Simulation summary

We ran DFT-r2SCAN on monoclinic NaSbS2 (C2/c) and found that its energy of formation is -0.81 eV/atom. When SrMgH4 (Cmc21) is calculated with DFT-r2SCAN, the energy of formation is -0.49 eV/atom.